When free holes in MgCdS2 (P3m1) is calculated with r2SCAN with spin–orbit coupling, the Seebeck coefficient at 900 K (doping 1e+18 per cm³) is 747 μV/K, the Seebeck coefficient at 900 K (doping 1e+19 per cm³) is 549 μV/K, the Seebeck coefficient at 900 K (doping 1e+20 per cm³) is 352 μV/K and the Seebeck coefficient at 900 K (doping 1e+21 per cm³) is 165 μV/K.
We ran r2SCAN+U on Ba2MnNbO6 (I4/mmm) and found that its rms displacement along one axis at 0 K (Ba) is 0.035 Å, its rms displacement along one axis at 0 K (Mn) is 0.038 Å, its rms displacement along one axis at 0 K (Nb) is 0.031 Å and its rms displacement along one axis at 0 K (O) is 0.058 Å.
When NaFeF3 (Cmcm) is calculated with r2SCAN+U, the calculated band gap is 3.15 eV.
We ran r2SCAN+rVV10 on LaYTe3 (Cmcm) and found that its calculated least direct gap is 0.77 eV and its calculated band gap with spin-orbit coupling is 0.14 eV.
When KV3O8 (P21/m) (T = 300 K) is calculated with r²SCAN, the lattice thermal conductivity is 1.7 W/(m K), the isotopically pure lattice thermal conductivity is 1.7 W/(m K), the lattice thermal conductivity in 100 nm grains is 1.5 W/(m K), the lattice thermal diffusivity is 0.76 mm²/s, the isochoric heat capacity is 2.27 MJ/(m³ K) and the heat capacity weighted anharmonic linewidth percent of frequency is 3.9.
We ran r2SCAN+rVV10 on Tl2PdCl6 (Fm-3m) and found that its mean on site force constant (Tl) is 19 N/m, its mean on site force constant (Pd) is 373 N/m and its mean on site force constant (Cl) is 82 N/m.
When KP4N7 (Pnma) is calculated with r²SCAN, the formation energy is -0.65 eV/atom.
When SiAsSe3 (R-3) is calculated with HSE06 with spin–orbit coupling, the undoped Seebeck coefficient with scattering by density of states (900 K) is 610 μV/K.